DFT results

* WRhPtNi (space group I4̄m2): AM05 mean density of states in a window of roughly ±0.4 eV centred on E_F 0.755 states/eV per atom
* Sc₆PtSn₂ (space group P31m), neutral interstitial Pt, 27-atom cell: r2SCAN+SOC mean density of states in a window of roughly ±0.4 eV centred on E_F 0.979 states/eV per atom
* V₁₅Al (space group Pm3̄m): DFT (r2SCAN) mean density of states in a window of roughly ±0.4 eV centred on E_F 1.388 states/eV per atom
* CaLaAl₂Si₂ (space group C2/m): r2SCAN+SOC mean density of states in a window of roughly ±0.4 eV centred on E_F 0.411 states/eV per atom
* Ti₄C₃S (space group P6₃/mmc), N at the C position (site 2 of 2), 5.56% N: TM mean density of states in a window of roughly ±0.4 eV centred on E_F 0.311 states/eV per atom
* CaCu6Si2 (space group P4/mmm): HISS mean density of states in a window of roughly ±0.4 eV centred on E_F 0.214 states/eV per atom
* Mn₃Fe₆PdNi₂ (space group P4mm): BEEF-vdW mean density of states in a window of roughly ±0.4 eV centred on E_F 1.080 states/eV per atom, DOS spin polarization near E_F -30.26 %, maximum site-projected spin moment 3.364 Bohr magnetons
* Hf₂Ni₃CuAl₂ (space group P3m1), Fe at the Ni position (next to 3 Al, 1 Cu, 4 Hf and 3 Ni), 16.7% Fe: DFT-PBEsol mean density of states in a window of roughly ±0.4 eV centred on E_F 0.622 states/eV per atom
* ZrTiV2Si8 (space group P1), neutral N interstitial, 36-atom cell: DFT (r2SCAN) mean density of states in a window of roughly ±0.4 eV centred on E_F 0.414 states/eV per atom
* SnGe₂Si₄ (space group P1), Ga at the Ge position (site 3 of 4), 1 in 8: DFT (r2SCAN) mean density of states in a window of roughly ±0.4 eV centred on E_F 0.078 states/eV per atom
* MgPd₂Ga (space group P4/mmm), neutral Mg antisite on the Pd site, 32-atom cell: mBEEF mean density of states in a window of roughly ±0.4 eV centred on E_F 0.365 states/eV per atom
* C15 NbCo2 (space group Fd-3m), Cd substituting for Nb, 1 in 8: DFT-PBEsol mean density of states in a window of roughly ±0.4 eV centred on E_F 1.457 states/eV per atom, DOS spin polarization near E_F -8.72 %, total magnetic moment per cell 4.267 Bohr magnetons, maximum site-projected spin moment 0.304 Bohr magnetons
* BaPtPd2Ga4 (space group R-3m): DFT (r2SCAN) mean density of states in a window of roughly ±0.4 eV centred on E_F 0.341 states/eV per atom
* Ta₂VRh (space group P4₂/mmc), Ti at the Ta position, 1 in 16: optB88-vdW mean density of states in a window of roughly ±0.4 eV centred on E_F 0.889 states/eV per atom
* Rh₃Ni₂ (space group I4/mmm), neutral Ni antisite on the Rh site (next to 8 Ni and 4 Rh), 25-atom cell: DFT (r2SCAN) (remark: doubtful: the cells may be in different spin or electronic states, so their differences needn't come from the stated change) mean density of states in a window of roughly ±0.4 eV centred on E_F 1.262 states/eV per atom
* Ag₂BiO₄ (space group I4₁/a): DFT-PBEsol mean density of states in a window of roughly ±0.4 eV centred on E_F 0.486 states/eV per atom
* TaW₄N₅ (space group P6̄m2): vdW-DF3-opt1 mean density of states in a window of roughly ±0.4 eV centred on E_F 0.450 states/eV per atom
* InTeS (space group Cmcm), Bi substituting for Te, 1 in 12: r2SCAN+D4+SOC mean density of states in a window of roughly ±0.4 eV centred on E_F 0.184 states/eV per atom
* PdNi₄AlP (space group P4/mmm): rVV10 mean density of states in a window of roughly ±0.4 eV centred on E_F 0.303 states/eV per atom
* MgTiPtPd (space group F4̄3m), neutral Pt antisite on the Mg site, 32-atom cell: r2SCAN+rVV10+SOC mean density of states in a window of roughly ±0.4 eV centred on E_F 0.697 states/eV per atom
* CoNi3Ge2Si2 (space group Amm2): GAM mean density of states in a window of roughly ±0.4 eV centred on E_F 0.290 states/eV per atom
* TiVCSi (space group Pmm2): DFT-PBEsol mean density of states in a window of roughly ±0.4 eV centred on E_F 0.647 states/eV per atom
* CuSbSe (space group P2₁3), Sn at the Sb position, 1 in 8: DFT-PBEsol mean density of states in a window of roughly ±0.4 eV centred on E_F 0.406 states/eV per atom
* Y₂Pd₃AgAl₄ (space group C222), Au at the Pd position (4-fold site), 1 in 9: DFT (r2SCAN) mean density of states in a window of roughly ±0.4 eV centred on E_F 0.562 states/eV per atom
* Ag₅Al₃ (space group C2/m): mBEEF mean density of states in a window of roughly ±0.4 eV centred on E_F 0.240 states/eV per atom
* MgTiIrRh (space group F4̄3m), neutral Rh antisite on the Mg site, 32-atom cell: DFT-PBEsol mean density of states in a window of roughly ±0.4 eV centred on E_F 0.430 states/eV per atom
* Rh₂Pd (space group I4/mmm), Ru at the Rh position, 1 in 18: hybrid DFT (HSE06) mean density of states in a window of roughly ±0.4 eV centred on E_F 1.075 states/eV per atom
* ZrCuGeAs (space group P4/nmm): DFT-PBEsol mean density of states in a window of roughly ±0.4 eV centred on E_F 0.201 states/eV per atom
* Mg₁₄GaSn (space group P6̄m2), neutral Ga antisite on the Mg site (next to 12 Mg), 32-atom cell: DFT (r2SCAN) mean density of states in a window of roughly ±0.4 eV centred on E_F 0.390 states/eV per atom
* NbSe₂ (niobium diselenide) (space group P6̄m2): HSE12s mean density of states in a window of roughly ±0.4 eV centred on E_F 0.667 states/eV per atom
* ScTiNi (space group P6̄2m): r2SCAN+rVV10 mean density of states in a window of roughly ±0.4 eV centred on E_F 0.770 states/eV per atom
* ScAuIn (space group P6̄2m), neutral missing Sc atom, 27-atom cell: DFT-PBEsol mean density of states in a window of roughly ±0.4 eV centred on E_F 0.460 states/eV per atom